[rev-vdW-DF2] reaction Rh(acac)(CO)2* + O* → Rh(acac)(CO)* + CO2* on Rh(111) precovered with 5.1 O per nm², 1.57 nm² cell, acac: acetylacetonate (remark: the barrier may be too low, as DFT didn't follow the whole path; DFT didn't follow the whole path): transition-state Rh–C bond length for the bond being broken = 2.04 angstrom, C-O bond length in the transition state (forming bond) = 1.66 angstrom, modulus of the imaginary harmonic frequency of the transition structure on a rigid slab = 377 cm^-1, total net Bader charge of the adsorbed species in the TS geometry = -0.62 e, zero-point vibrational energy correction to the forward reaction barrier = -0.04 eV